Computed values

a Pb₅SnS₄Se₂(10-10) slab (P-3m1) (10.9 Å thick film) was studied in SOGGA, where its valence band maximum below the vacuum level equals 4.66 eV.